First-principles data

Crystal, Symmetry, Case, Method, Remark, Result
fluorinated m-HfO2(-111) at a coverage of 18.3 F atoms nm⁻², -, "C atom (bonded to 2 H, C and Zn; C-C 1.53 Å, C-Zn 1.96 Å) of intact adsorbed ZnEt2, adsorbed at an areal density of 0.76/nm²", r2SCAN+rVV10, "the surface is metastable, as it has a lower form; a bond of the surface opens", shortest bond length C-H 1.09 Å; longest bond length C-H 1.11 Å; height above the adsorbate-free surface's top heavy atom 0.8 Å
"reaction Si(OH)3-SiH2SiH3 + F⁻ (Si-Si cleavage, aqueous, Si cluster model)", -, "3 additional explicit water molecules, 1 M etchant, associative mechanism", ωB97M-V/SMD//B3LYP-D4, this method missed its lab check, gas-phase electronic part of the Gibbs energy barrier at 25 °C -117.5 kJ/mol; continuum solvation part of the Gibbs energy barrier at 25 °C 74.2 kJ/mol; zero-point part of the Gibbs energy barrier at 25 °C 18.7 kJ/mol; thermal enthalpy part of the Gibbs energy barrier at 25 °C -6.3 kJ/mol; entropic (-TΔS) part of the Gibbs energy barrier at 25 °C 69.9 kJ/mol
the reaction Al(CH3)2Cl* → Al(CH3)Cl* + CH3* on Al/Sc-terminated Al3Sc(111) precovered with 4.3 N(CH3)2 per nm², -, 1.16 nm² cell, optB88-vdW//rev-vdW-DF2, "the same calculation in rev-vdW-DF2 missed its lab check on clean surfaces' barriers; the saddle has no imaginary mode on a rigid slab; the layer rearranges into a higher form than its reference, and a lower one may exist", "energy of the transition state relative to the gas-phase reactant 0.87 eV; energy of the transition state less that on the clean surface, both relative to the gas 1.86 eV"
alpha-Al2O3, R-3c, "vanadium-on-Al substitution, charge +1, spin 1/2, about C1 symmetry, nucleus: O with 1 V at 1.80 Å and 3 Al at 1.91 to 2.07 Å, 1.8 Å from the atom with the most spin", PBEsol on HSE06 geometries, -, isotropic ¹⁷O hyperfine coupling a 3.75 MHz; axial ¹⁷O hyperfine coupling b (A∥ = a + 2b) 1.27 MHz; quadrupole coupling eQVzz/h of ¹⁷O 1.65 MHz; net spin on the atom (in its Voronoi cell) -0.021 electrons
gaseous Ti(NMe2)3(O2CH)⁺, -, "doublet, cation of: tris(dimethylamido)(formato)titanium", ωB97X-D3(BJ), -, largest N-Ti-O angle 147 degrees; O-Ti-O angle 63 degrees
NiSi, Pnma, "Be diffusing by the vacancy mechanism, at a Si lattice site with a paired Si vacancy, cell axes ordered b < a < c", RPBE on r2SCAN geometries, the same calculation in r2SCAN missed its lab check, activation energy of diffusion at a fixed vacancy concentration 0.97 eV
V_O defect in the vicinity of the interface between a-Al2O3 and the (11-20) surface of ZnO, -, "at a depth of 0.5 Å in the ZnO from interface 1, with 1 Al + 3 Zn as nearest neighbors", HSE, one site in one model, "net spin moment (charge state +2) 0.00 μB; shortest distance across the vacancy, Al-Zn (charge state +2) 3.45 Å"
2H-stacked MoS2 (P63/mmc) in which titanium substitutes for 4.17% of the molybdenum atoms (impurity density 7.7×10²⁰ cm⁻³), -, "layered crystal in bulk form, neutral dopant superlattice, r2SCAN+rVV10 cell parameters of the undoped host, SOC excluded", LAK on r2SCAN+rVV10 geometries, "not checked against measurements; its carriers just fill a band of the ordered array, and might be free in a random alloy", shift on doping of the lowest level into which the valence band edge splits -0.671 eV; spectral weight of the lowest level into which the valence band edge splits 10 %; shift on doping of the second-lowest level into which the valence band edge splits 0.150 eV; spectral weight of the second-lowest level into which the valence band edge splits 88 %
"wurtzite-structure CdS (P6₃mc) with an Cl concentration of 1.2×10²¹ cm⁻³, i.e. 6.25% of the S replaced", -, "ordered neutral dopants, r2SCAN+rVV10 lattice parameters of the pristine host, spin-orbit coupling neglected", HSE06 on r2SCAN geometries, not checked against measurements, Fermi level above the conduction band edge 1.368 eV
amorphous In-Ga oxide (In:Ga = 1:1), -, "36 In atoms, defect-free, quenched sample 7", r²SCAN, not checked against measurements; a learned potential made the glass, standard deviation over atoms of the initial-state In 1s shift 0.30 eV; lowest initial-state In 1s binding-energy shift (relative to their mean) -0.57 eV; highest initial-state In 1s binding-energy shift (relative to their mean) 0.74 eV
amorphous In-Ga-Zn-O (In:Ga:Zn = 10:1:1), -, "O atom (bonded to 4 In; 3.34 Å from the defect) at interstitial H (charge -1; as a hydroxyl; nearest metals In at 2.6 Å, In at 2.6 Å, In at 2.8 Å, In at 2.9 Å and Zn at 2.9 Å)", LAK on r2SCAN geometries, "such values missed their lab check; a learned potential made the glass; metals trap two of the electrons, and in HSE06 such forms are almost never as stable as charge +1; includes a lasting rearrangement of the glass", quadrupole coupling C_Q of ¹⁷O 2.81 MHz
(101)-oriented α-cristobalite SiO2 with a single-silanol surface concentration of 4.9 × 10¹⁴ cm⁻², -, "C atom (in C10H26MoN3O; bonded to 3 H and C; one of 6 alike) of the adsorbed product of the step O-Mo(NtBu)2(NMe2)* + H2O → O-Mo(NtBu)(NHtBu)(NMe2)(OH)* (earlier: Mo(NtBu)2(NMe2)2 binds at O-H and loses NMe2 as HNMe2), adsorbed at an areal density of 0.61/nm²", r2SCAN ΔSCF on r2SCAN+rVV10 geometries, "its lab check passed, but had no case like this; the product may have lower forms", "core-level C 1s binding energy (from the vacuum level of the adsorbate-free surface, calibrated to one measured line) 290.48 eV"